- tetragonal BiCl<sub>6</sub>K<sub>2</sub>Li in P4/mmm, no. 123: r2SCAN meta-GGA (remark: doubtful: it includes the strain energy of another functional's geometry) heat of formation -1.7 eV/atom
- monoclinic Ba<sub>3</sub>O<sub>14</sub>Si<sub>4</sub>V<sub>2</sub> in C2, no. 5: PBE+U atomic volume 14 Å³ per atom
- orthorhombic ClInO in Fddd, no. 70: DFT (PBE) atomic volume 17 Å³ per atom
- La2Mn7As4 in Pmn21: DFT (PBE) net spin moment 1.2 Bohr magnetons per atom
- RuIr in P-6m2, -0.5% biaxial strain in the (10-10) plane: DFT (PBE) atomic volume 14 Å³ per atom
- Hf3Nb3Si2 in R32: DFT (PBEsol) theoretical density 10.31 g/cm3, average nearest-neighbour interatomic distance 2.662 Å, a-axis lattice constant 7.340 Å, unit-cell edge length c 9.015 Å, mean distance d<sub>avg</sub> of the 14 nearest atoms from the Hf site 3.026 Å
- LiNa2CuSe2 in P-6m2, -1% biaxial strain in the (0001) plane: r2SCAN meta-GGA atomic volume 20 Å³ per atom
- trigonal ordered Cd<sub>0.5</sub>Hg<sub>0.5</sub>Te in P3m1, no. 156, -1% uniaxial deformation along [11-20]: Stillinger-Weber (force field) softest optical mode frequency at q = 0 (negative if unstable) 45.18 1/cm